{"compound": "WPt2Al", "space_group": "P4/mmm, No. 123", "method": "PET-OMAD-S (machine-learned potential)", "shear modulus (Hill average) [GPa]": 104.1, "Young's modulus (Hill average) [GPa]": 273.4, "elastic constant C11 [GPa]": 421.2, "elastic constant C12 [GPa]": 129.4, "elastic constant C13 [GPa]": 187.5, "elastic constant C33 [GPa]": 351.0}
{"compound": "KCuTe", "space_group": "P63/mmc, No. 194", "method": "PET-OMAD-S (machine-learned potential)", "shear modulus (Hill average) [GPa]": 19.52, "Young's modulus (Hill average) [GPa]": 48.41, "elastic constant C11 [GPa]": 90.34, "elastic constant C12 [GPa]": 34.54, "elastic constant C13 [GPa]": 9.73, "elastic constant C33 [GPa]": 33.63}
{"compound": "TaMo3Au2", "space_group": "Amm2, No. 38", "method": "PET-OMat-S (machine-learned potential)", "shear modulus (Hill average) [GPa]": 30.40, "Young's modulus (Hill average) [GPa]": 86.81, "highest zone-centre vibration of the computed cell [cm⁻¹]": 213.3, "Poisson's ratio (Hill average)": 0.428, "longitudinal speed of sound in a polycrystal [km/s]": 4.101, "transverse speed of sound in a polycrystal [km/s]": 1.458}
{"compound": "K2MgPbTe4", "space_group": "I-42m, No. 121", "method": "PBEsol", "shear modulus (Hill average) [GPa]": 9.46, "Young's modulus (Hill average) [GPa]": 24.37, "elastic constant C11 [GPa]": 33.20, "elastic constant C12 [GPa]": 12.34, "elastic constant C13 [GPa]": 9.54, "elastic constant C33 [GPa]": 44.41}
{"compound": "Rb2HgSe", "space_group": "Fm-3m", "method": "PET-MAD-S 1.6 (machine-learned potential)", "shear modulus (Hill average) [GPa]": 8.15, "Young's modulus (Hill average) [GPa]": 20.78, "elastic constant C11 [GPa]": 21.77, "elastic constant C12 [GPa]": 12.16, "elastic constant C44 [GPa]": 11.61, "Poisson's ratio (Hill average)": 0.275}
{"compound": "ordered Mg0.5Zn0.5SnAs2", "space_group": "I-4, No. 82", "method": "PBEsol", "shear modulus (Hill average) [GPa]": 25.93, "Young's modulus (Hill average) [GPa]": 67.35, "elastic constant C11 [GPa]": 76.88, "elastic constant C12 [GPa]": 44.72, "elastic constant C13 [GPa]": 44.46, "elastic constant C33 [GPa]": 80.78}
{"compound": "Na2ZnSnCl6", "space_group": "R3", "method": "PET-MAD-S 1.6 (machine-learned potential)", "shear modulus (Hill average) [GPa]": 6.17, "Young's modulus (Hill average) [GPa]": 17.23, "elastic constant C11 [GPa]": 40.99, "elastic constant C12 [GPa]": 22.05, "elastic constant C13 [GPa]": 21.60, "elastic constant C33 [GPa]": 36.67}
{"compound": "Zr6Ga2P", "space_group": "P-62m, No. 189", "method": "PET-MAD-S 1.6 (machine-learned potential)", "shear modulus (Hill average) [GPa]": 36.13, "Young's modulus (Hill average) [GPa]": 97.45, "elastic constant C11 [GPa]": 151.3, "elastic constant C12 [GPa]": 73.51, "elastic constant C13 [GPa]": 96.68, "elastic constant C33 [GPa]": 129.1}
{"compound": "La2CaSnO6", "space_group": "R-3, No. 148", "method": "PET-OMAD-S (machine-learned potential)", "shear modulus (Hill average) [GPa]": 58.41, "Young's modulus (Hill average) [GPa]": 150.1, "elastic constant C11 [GPa]": 220.9, "elastic constant C12 [GPa]": 96.69, "elastic constant C13 [GPa]": 64.26, "elastic constant C33 [GPa]": 171.0}
{"compound": "ordered Mg0.5Hg0.5O", "space_group": "C2/c, No. 15", "method": "SevenNet-0 (machine-learned potential)", "shear modulus (Hill average) [GPa]": 32.95, "Young's modulus (Hill average) [GPa]": 87.24, "Poisson's ratio (Hill average)": 0.324, "longitudinal speed of sound in a polycrystal [km/s]": 4.006, "transverse speed of sound in a polycrystal [km/s]": 2.046, "elastic Debye temperature [K]": 286.3}
{"compound": "Au2ZnSiS2Te2", "space_group": "C2, No. 5", "method": "PET-OMat-S (machine-learned potential)", "shear modulus (Hill average) [GPa]": 15.80, "Young's modulus (Hill average) [GPa]": 41.50, "Poisson's ratio (Hill average)": 0.313, "longitudinal speed of sound in a polycrystal [km/s]": 3.075, "transverse speed of sound in a polycrystal [km/s]": 1.603, "elastic Debye temperature [K]": 177.5}
{"compound": "ZrIn2Ga", "space_group": "P4/mmm", "method": "PET-OMAD-S (machine-learned potential)", "shear modulus (Hill average) [GPa]": 41.21, "Young's modulus (Hill average) [GPa]": 107.4, "elastic constant C11 [GPa]": 148.0, "elastic constant C12 [GPa]": 54.83, "elastic constant C13 [GPa]": 73.47, "elastic constant C33 [GPa]": 121.4}
{"compound": "Sr6AlFeO2", "space_group": "Fm-3m, No. 225", "method": "SevenNet-l3i5 (machine-learned potential)", "shear modulus (Hill average) [GPa]": 19.03, "Young's modulus (Hill average) [GPa]": 47.81, "highest zone-centre vibration of the computed cell [cm⁻¹]": 270.0, "Poisson's ratio (Hill average)": 0.256, "longitudinal speed of sound in a polycrystal [km/s]": 3.934, "transverse speed of sound in a polycrystal [km/s]": 2.253}
{"compound": "PdNi8", "space_group": "I4/mmm", "method": "EAM (force field)", "shear modulus (Hill average) [GPa]": 75.66, "Young's modulus (Hill average) [GPa]": 198.3, "elastic constant C11 [GPa]": 295.6, "elastic constant C12 [GPa]": 81.03, "elastic constant C13 [GPa]": 145.7, "elastic constant C33 [GPa]": 232.7}
{"compound": "Ti5SnIn2O2", "space_group": "I4/mmm, No. 139", "method": "MACE-MPA-0 (machine-learned potential)", "shear modulus (Hill average) [GPa]": 35.76, "Young's modulus (Hill average) [GPa]": 97.90, "highest zone-centre vibration of the computed cell [cm⁻¹]": 418.9, "Poisson's ratio (Hill average)": 0.369, "longitudinal speed of sound in a polycrystal [km/s]": 5.158, "transverse speed of sound in a polycrystal [km/s]": 2.351}
{"compound": "MnSnF6", "space_group": "Fm-3m, No. 225", "method": "PET-OMat-S (machine-learned potential)", "remark": "not the ground state", "shear modulus (Hill average) [GPa]": 27.56, "Young's modulus (Hill average) [GPa]": 72.88, "elastic constant C11 [GPa]": 160.1, "elastic constant C12 [GPa]": 22.42, "elastic constant C44 [GPa]": 13.29, "Poisson's ratio (Hill average)": 0.322}